DFT results

Crystal  Space group  Functional  Computed band gap [eV]
schafarzikite-type ZnSb₂O₄  -  hybrid DFT (HSE06)  3.55
D022 VAl3  I4/mmm  DFT-PBE  0.00